Compound; Symmetry; System; Theory; Remark; Result
CH2C(C)O/Mo(321) adsorption system; -; -; RPBE//rev-vdW-DF2; the same calculation in rev-vdW-DF2 missed its lab check; formation energy taking CH4(g), H2O(g) and H2(g) as reference states 3.12 eV
a-Ta2O5 between two TiN(001) contacts (5.2 extra O/nm²); -; "N atom (bonded to 5 Ti at 2.06 to 2.17 Å and 1 Ta at 2.81 Å; in the electrode's outer plane) in a stack"; r2SCAN meta-GGA; one small model of the interface; nitrogen net charge from Bader partitioning of the ground-state density -1.70 e
aqueous-phase Si–N bond breaking by H3PO4 in silicon nitride modeled by the Si(NH2)2F-N(SiH3)2 cluster; -; 3 extra explicit H2O, [etchant] = 1 M, associative pathway; ωB97M-V/C-PCM//B3LYP-D4; this method missed its lab check; "G_rel of the reactant complex (RC) at 25 °C, with the infinitely separated reactants set to zero 17.0 kJ/mol; G_rel of the 1st TS (forming Si–O bond, 25 °C, zero at separated reactants) 26.3 kJ/mol; G_rel of the 1st intermediate (adduct, T = 25 °C, referenced to separated reactants) -8.6 kJ/mol; G(TS2, 2 H transfers) − G(separated reactants) at 25 °C 18.1 kJ/mol; G(INT2, adduct) − G(separated reactants) at 25 °C -30.8 kJ/mol; relative Gibbs energy of the third transition state (Si-O bond formation, 25 °C, separated reactants = 0) -26.4 kJ/mol"
WSi2; No. 139; C11b, shear along [1-11] on (110) superimposed on a constant 4 GPa hydrostatic pressure, remaining stresses relaxed, stress and strain zeroed at the hydrostatic state; RPBE; -; "shear stress based on instantaneous area at a shear strain γ of 21% 27.3 GPa; shear stress based on instantaneous area at a shear strain γ of 24.5% 27.8 GPa; shear stress based on instantaneous area at a shear strain γ of 28% 27.1 GPa"
oxygen vacancy in amorphous In–Ga–Zn–O (In:Ga:Zn = 2:1:2); -; 161-atom supercell, sample 4, E_F at the CBM, referenced to ½O2; HSE06 (relaxed in HSE06); "a learned potential made the glass; not checked against measurements"; E_form (q = 0, most stable site) 2.21 eV
wurtzite AlN; No. 186; Cl on the N site, lowest formation energy configuration for each q; HSE06 hybrid DFT; not checked against measurements; "relaxation volume (charge state +2, electron reservoir at the VBM) 11.8 Å3; relaxation volume for q = +2, E_F at the CBM 25.8 Å3; change in formation energy per unit tensile biaxial strain in the (001) plane for charge state +2 with the Fermi level at the valence band maximum -61 meV/%; dE_f/dε (uniaxial stress ∥ [100], tensile ε > 0, q = +2, E_F = E_VBM) -22 meV/%"
sphalerite ZnSe; -; H on the Se site; r2SCAN meta-GGA; -; "QTAIM charge of the H atom with the defect in the +1 charge state -0.44 e; QTAIM charge of the H atom with the defect in the -1 charge state -0.45 e"
MoSi2; No. 139; Zr on the Si site; LAK + defect scattering theory; "not checked against measurements; only the initial slope, as a whole at.% may add far less"; Δρ_0,avg/c in the dilute limit 18.2 μΩ cm per at.%
Ni3Sn-type ZrNi3; -; r2SCAN-optimized geometry; r2SCAN+SOC; -; mean Fermi velocity v_F 3.71 ×10⁵ m/s
aqueous cleavage of the Si-O bond of SiF3-OSi(OH)3 (a cluster model of SiO2) by water (helped by NH4⁺); -; with 3 extra explicit water molecules and 1 M etchant, via an associative route other than the lowest route identified; r2SCAN-D4/SMD//B3LYP-D4; this method missed its lab check; ΔG‡ at 25 °C (maximum rise in G from the reactants or any prior minimum) 36.3 kJ/mol
the gas-phase ion-pair formation e⁻ + SiF2(OH)2 → SiF2(OH)⁺ + OH⁻ + e⁻; -; -; CCSD(T)//ωB97X-D3(BJ); not checked against measurements; minimum energy thermochemically required for the reaction at 0 K 12.40 eV
pristine CoSi2(111) terminated by a complete Si–Co–Si triple layer; -; "O atom (in CO; bonded to C) of reacted W(CO)6 (split into C5O5W (on Co and Si) and CO (on Co)), 0.91 nm⁻² coverage"; PBEsol ΔSCF on r2SCAN+rVV10 geometries; "its lab check passed, but had no case like this; other products may be lower"; E_B(O 1s) (E_F = 0, calibrated to one experimental line) 532.02 eV
fluorinated In2O3(111) surface of the bixbyite phase at a F coverage of 3.4 nm⁻²; -; reaction InBr2* + F* + HBr(g) → InBr3* + HF(g) at a top In atom (originally bonded to 3 O and 3 F), surface area of 1.78 nm² per cell; RPBE//r2SCAN+rVV10; "not checked against measurements; a state may be metastable"; reaction energy for uptake of the ligand -0.15 eV
a-In–Ga–Zn–O with cation ratio In:Ga:Zn = 1:1:4; -; Zn atom (bonded to 5 O at 1.97 to 2.20 Å), non-defective cell, melt-quench realization 1; HSE06 on r2SCAN geometries; "such values missed their lab check; a learned potential made the glass"; ⁶⁷Zn NQCC (C_Q) 6.0 MHz
Ir on W's site in amorphous Ta40W35Si25; -; mean over sites; RPBE on r2SCAN geometries; "not checked against measurements; a learned potential made the glass; only 2 sites gave a value; sites were chosen for an easy hop of the host's atom"; "solute–vacancy binding energy for an adjacent W vacancy (positive = attraction) 0.18 eV; vacancy-mediated migration barrier into an adjacent W vacancy 1.22 eV; vacancy-mechanism activation energy referenced to W self-diffusion, ΔE_m − E_b with E_b positive for attraction -0.39 eV"
Si substituting for Al at the coincidence interface of Al-terminated θ-CuAl2(001) with O-terminated α-quartz SiO2(0001); -; area per solute 1.08 nm², supercell with 3:5 surface cells, rotation angle 15°, in-plane strains in SiO2 of 3.5% and -0.4%; RPBE; "the same calculation in r2SCAN missed its lab check; an idealized interface, with no sites tried inside the SiO2; the partner has distorted; the fracture surfaces are metastable; the conductor would break within itself first; the bare oxygen-rich face may have a lower form"; Rice-Wang strengthening energy per solute atom (positive = strengthening, negative = embrittling), solute remaining on the CuAl2 surface 0.19 eV